Calculated properties

According to r2SCAN, Au$_3$K$_2$ (Immm, #71) has a density of 8.22 g/cm³, an energy above competing phases of -35 meV/atom, a cohesive energy of 2.76 eV/atom and a states at Fermi level of 0.21 per eV per atom.